Computed values

r²SCAN+rVV10 gives KMg2BiSe (P21/c) a shear modulus of 15 GPa and a modulus of elasticity in tension of 38 GPa. harmonic phonons (r²SCAN+U, with PBEsol+U's Born charges) gives CaV₂O₄ (C222₁) a r2SCAN+U frequency of the lowest zone-center optical mode (imaginary reported as negative) of 110 cm^-1, a highest Γ-point phonon frequency without LO-TO splitting (r2SCAN+U) of 644 cm^-1, a r2SCAN+U frequency of the lowest cell-doubling zone-boundary phonon (imaginary modes listed as negative) of 71 cm^-1, a r2SCAN+U most negative phonon frequency (0 if no imaginary modes) of 0 cm^-1, a phonon ω_max (r2SCAN+U) of 656 cm^-1 and an average phonon frequency (r2SCAN+U) of 367 cm^-1. r2SCAN predicts that Tl₃In₃Se₂S₄ (C2/m) has a net magnetic moment μ of 0.0 μ_B/atom. r²SCAN, from the optical spectrum gives Hf2Zr2CN3 (R-3m) a ħω_p (Drude) of 6.93 eV. r2SCAN predicts that an ordered Ge₀.₇₅Si₀.₂₅O₂(111) slab (P2₁/c) has a surface energy σ of 1.2 J m-2. r²SCANh predicts that Ga₃N₂O₂F₁₁ (C2/c) has a net magnetic moment μ of 0.0 μ_B/atom. r2SCAN predicts that HfTaWB₂ (P4/mbm) has a formation enthalpy of -0.7 eV per atom. r2SCAN gives LiTiIrSi (F-43m) a net magnetic moment μ of 0.0 μ_B/atom.